crystal	space group	system	theory	remark	calculated direct band gap [eV]	measured
SiC	#44	-0.8% equibiaxial strain in (100)	HSE06 hybrid DFT	-	2.642	unstrained SiC (3C, F-43m): smallest direct gap = 6.0 eV (298 K)
MgGa4P4S	#160	lattice fixed to that of CdGa4P4S	RS-DDH	-	2.048	-
HgCu2SiS2Se2	Fmm2	-	HSE06 hybrid DFT	-	1.375	-
Hf2SnSSe5	#156	+1.6% uniaxial strain parallel to [11-20]	rev-vdW-DF2	-	1.025	-
YNbS4	#15	-	HSE06 hybrid DFT	-	1.202	-
pirquitasite (Ag2ZnSnS4)	#82	-	LC-ωPBE	-	6.765	-
CsNaPH	#156	P = 2 GPa	r2SCAN meta-GGA	-	1.956	-
Al8P7As	P3m1	on the lattice of Ga8P7As	GGA-PBEsol	-	2.028	-
InAl3P3As	#25	lattice fixed to that of GaAl3P3As	HSE06 hybrid DFT	-	2.139	-
Ba3V2O8	R-3m	+0.75% uniaxial strain along [1-100]	PBE0	-	6.318	unstrained Ba3V2O8 (rhombohedral, R-3m): optical gap = 4.0 eV (fundamental absorption boundary, optical absorption)
Hg3NBr3	#6	lattice fixed to that of Hg3NI3	WC	-	0.488	-
Sr2AlAsO6	#225	+1% uniaxial strain parallel to [111]	r2SCAN meta-GGA	doubtful: two programs disagree under PBEsol	2.120	-
Li2BiIO6	#225	-	GW (G₀W₀@HSE06)	-	4.537	-
wurtzite CdS	P63mc	-	mBJ	-	2.692	band gap = 2.42 eV (bulk)
half-Heusler YPdSb	F-43m	-3.6% biaxial strain in the (001) plane	GGA-PBEsol	doubtful: the gap is so narrow that the bands may be crossed or inverted	0.941	-
Pb2Sn2S3Se	#8	-	r2SCAN meta-GGA	doubtful: the gap is so narrow that the bands may be crossed or inverted	0.091	-